Formula; Case; Method; Remark; Result
a free-standing (111) film of 6 cation layers cut from monoclinic (P21/c) HfO2; bare, doped with 2 Al for Hf and 1 O vacancy per 49 Å² cell, dopants in the middle layers; r2SCAN on r2SCAN+rVV10 geometries; not checked against measurements; "reaction energy for Al doping from corundum with monoclinic HfO₂ as the by-product 1.568 eV per Al; abs. change in face-to-face E_vac offset (doped vs. undoped) 0.48 eV"
6-cation-layer rutile (P42/mnm) TiO₂(110) slab in vacuum; 2×1 cell, bare, 1 Al_Ti + 1 H_i per 38 Å² cell, dopants in the middle layers; r2SCAN on r2SCAN+rVV10 geometries; not checked against measurements; "solution energy (taking up corundum and H2O and giving off rutile TiO2) 0.065 eV per Al; abs. change in face-to-face E_vac offset (doped vs. undoped) 0.20 eV"